Simulation summary

Formula  Functional  Remark  Closest Ti-Ti approach [Å]
hcp Ti twin boundary with twin plane (21-31)  r²SCAN  may depend on the cell's size  2.53